- InGa2Al3N6 (space group Cm, monoclinic), +0.5% [001] uniaxial strain: DFT-PBEsol volume 11.6 Å³ per atom
- Ca2Cd2AlAs (space group P-6, hexagonal), biaxially strained by -0.5% in the (0001) plane: DFT-PBEsol volume 23.0 Å³ per atom
- MoCoGe (space group P-62m, hexagonal): DFT (LDA) (remark: doubtful: it includes the strain energy of another functional's geometry) formation energy -0.16 eV per atom
- Sc3GaO6 (space group R3, rhombohedral), in the unit cell of In3GaO6: DFT-PBEsol electron effective mass 1.70 electron masses